amorphous In-Ga-Zn oxide (In:Ga:Zn = 2:1:2), O atom (bonded to 2 In, 1 Ga and 1 Zn; to 2 In and 1 Ga without the defect; 2.00 Å from the defect) at an O vacancy (charge +2; the missing O was bonded to 2 In, 1 Ga and 1 Zn; nearest metals Ga at 1.6 Å, Zn at 2.1 Å, In at 2.6 Å, In at 2.8 Å and Zn at 3.4 Å) by r2SCAN (remark: such values missed their lab check; a learned potential made the glass) → NQCC C_Q for ¹⁷O 4.20 MHz, asymmetry parameter of the nuclear quadrupole interaction 0.20
a single Al adatom at an A step (with a square microfacet), with W in every second site of its edge, of Al(111) by transition-state theory on r²SCAN+rVV10 with PBEsol's prefactor (remark: this method missed its lab check on barriers; the search for paths was incomplete; the adatom is metastable, as it's lower once it enters or rearranges the surface; probably depends on the cell's size; the slab's magnetism may be an artefact; the added element's arrangement is assumed; only a scale, as the barrier is under 3 kT) → hopping rate per path for step descent at 25 °C 3.3e+12 s⁻¹, hopping rate per path for step descent at 100 °C 3.3e+12 s⁻¹, hopping rate per path for step descent at 250 °C 3.3e+12 s⁻¹, hopping rate per path for step descent at 400 °C 3.3e+12 s⁻¹